First-principles data

## Cr₂O₃ (chromium(III) oxide) [P6₃22]
r²SCAN+U results
density: 5.20 g/cm³
energy above competing phases: 47 meV/atom
measured: Cr2O3 (corundum, R-3c): density = 5.225 g/cm³ (298 K, X-ray density)